DFT results

Sm₃Rh (No. 62); DFT-PBE; E_form -0.5 eV per atom
RbInH₄ (No. 88); DFT-HSE06; computed E_g^dir 5.47 eV